Simulation summary

pristine (111) facet of Rh, ordered monolayer of the carboxylic acid C13H23F3O2 (R-COOH → RCOO* + ½ H2, R = 12,12,12-trifluorododecyl), Γ = 3.22 molecules nm⁻², 1/cell by r2SCAN+rVV10 on rev-vdW-DF2 geometries (remark: this kind of calculation missed its lab check; such changes were mostly too negative) → change in work function after coating (Δφ) -0.73 eV
hydroxyl-covered m-ZrO2(-111) bearing 4.5 bridging OH/nm², ordered monolayer of the silanetriol C8H20O3Si (O-H* + R-Si(OH)3 → O-Si(OH)2R* + H2O, R = octyl), Γ = 2.25 molecules nm⁻², 1/cell by r2SCAN+rVV10 on rev-vdW-DF2 geometries (remark: this kind of calculation missed its lab check; such changes were mostly too negative; the silanes aren't cross-linked; protons moved, so the layer isn't quite the equation's product; includes a rearrangement of the surface) → vacuum level shift ΔE_vac on coating, excluding band bending -0.58 eV
bare Ni(111), ordered monolayer of the thiol C11H25NS (R-SH → RS* + ½ H2, R = 11-aminoundecyl), 4.81 molecules per nm², 1 per cell by r2SCAN+rVV10 on rev-vdW-DF2 geometries (remark: this kind of calculation missed its lab check; such changes were mostly too negative) → change in work function after coating (Δφ) -2.31 eV
unfunctionalized RuAl(110), ordered monolayer of the alkyne C14H26 (R-C≡CH → RCC* + ½ H2, R = dodecyl), Γ = 3.19 molecules nm⁻², 2/cell by rev-vdW-DF2 (remark: this kind of calculation missed its lab check; r2SCAN+rVV10's magnetism here may be an artefact; such changes were mostly too negative) → change in work function after coating (Δφ) -1.06 eV
bare tetragonal SrTiO3(001), SrO-ended, ordered monolayer of the amine C4H11N (R-NH2 → RNH2*, R = butyl), Γ = 4.95 molecules nm⁻², 3/cell by rev-vdW-DF2 (remark: this kind of calculation missed its lab check; such changes were mostly too negative) → vacuum level shift ΔE_vac on coating, excluding band bending -0.31 eV
uncoated rutile-phase TiO2(110), ordered monolayer of the thiol C6H5F9S (R-SH → RS* + H*, R = 1H,1H,2H,2H-perfluorohexyl, H* on a surface anion), Γ = 2.61 molecules nm⁻², 1/cell by r2SCAN+rVV10 on rev-vdW-DF2 geometries (remark: this kind of calculation missed its lab check; sensitive to the slab's thickness; such changes were mostly too negative) → vacuum level shift ΔE_vac on coating, excluding band bending 0.22 eV
pristine (111) facet of Al, ordered monolayer of the phosphonic acid C6H7O3P (R-PO(OH)2 → RPO3* + H2, R = phenyl), Γ = 4.84 molecules nm⁻², 2/cell by BEEF-vdW on rev-vdW-DF2 geometries (remark: this kind of calculation missed its lab check; such changes were mostly too negative; a thicker slab binds a little more weakly; the molecules pull a cation off the surface, and may etch it) → change in work function after coating (Δφ) -1.73 eV
bare Ta(110), ordered monolayer of the sulfonic acid C12H26O3S (R-SO3H → RSO3* + ½ H2, R = dodecyl), 4.35 molecules per nm², 1 per cell by r2SCAN+rVV10 on rev-vdW-DF2 geometries (remark: this kind of calculation missed its lab check; such changes were mostly too negative) → change in work function after coating (Δφ) -3.73 eV
unfunctionalized TiN(100), ordered monolayer of the carboxylic acid C12H24O3 (R-COOH → RCOO* + ½ H2, R = 11-hydroxyundecyl), Γ = 3.2 molecules nm⁻², 2/cell by r2SCAN+rVV10 on rev-vdW-DF2 geometries (remark: this kind of calculation missed its lab check; such changes were mostly too negative) → change in work function after coating (Δφ) 0.03 eV
pristine (110) facet of Mo, ordered monolayer of the thiol C7H8S (R-SH → RS* + ½ H2, R = benzyl), Γ = 4.09 molecules nm⁻², 2/cell by optB88-vdW on rev-vdW-DF2 geometries (remark: this kind of calculation missed its lab check; such changes were mostly too negative; noisy by about 0.05 eV) → change in work function after coating (Δφ) -1.43 eV
bare Cu(100), ordered monolayer of the carboxylic acid C7H5F9O2 (R-COOH → RCOO* + ½ H2, R = 1H,1H,2H,2H-perfluorohexyl), 2.63 molecules per nm², 1 per cell by optB88-vdW on rev-vdW-DF2 geometries (remark: this kind of calculation missed its lab check; such changes were mostly too negative; noisy by about 0.05 eV) → change in work function after coating (Δφ) 0.10 eV
pristine (0001) facet of Co, ordered monolayer of the phosphonic acid C10H6F17O3P (R-PO(OH)2 → RPO3H* + ½ H2, R = 1H,1H,2H,2H-perfluorodecyl), Γ = 3.17 molecules nm⁻², 1/cell by BEEF-vdW on rev-vdW-DF2 geometries (remark: this kind of calculation missed its lab check; such changes were mostly too negative) → change in work function after coating (Δφ) 0.18 eV